Computed values

Within r²SCAN on r²SCAN+rVV10 geometries, a surface Rh atom (bonded to 9 Rh, and to N of the adsorbate; 0.1 Å above the adsorbate-free surface's top heavy atom) beside intact adsorbed MeNH2 on bare Rh(111) slab (coverage 1.01 per nm²) is found to have a ground-state q_Bader(Rh) of 0.11 e and a QTAIM charge of Rh in the presence of the core hole, including the hole's charge of -0.02 e.